DFT results

rhombohedral InO3Sc in R32 | RPBE | shear modulus (Hill average) 62.53 GPa | Young's modulus (Hill average) 164.3 GPa | elastic constant C11 254.6 GPa | elastic constant C12 127.4 GPa | elastic constant C13 93.04 GPa